{"formula": "orthorhombic Sn2MgPbS4", "sg": "Cmmm, #65", "xc": "MACE-MPA-0 (machine-learned potential)", "minimum optical phonon frequency ω_min at the Γ point (imaginary modes negative) [cm⁻¹]": 33.67}